First-principles data

- trigonal BiSbCl3I3 [P3, no. 143]: PBE+D3(BJ) C13 3.15 GPa, C33 14.44 GPa, C44 3.20 GPa, Hill-averaged Poisson ratio 0.269
- trigonal Ga3P2As [P3m1, no. 156]: DFT-PBE C13 30.85 GPa, C33 151.1 GPa, C44 42.24 GPa, Hill-averaged Poisson ratio 0.225, Vickers hardness (empirical model) 7.172 GPa, isotropic aggregate VP 5.516 km s⁻¹